DFT results

* SnGeO4(010) surface (Cmmm, no. 65), d_slab = 6.6 Å: r2SCAN ionization potential (IP) 8.1 eV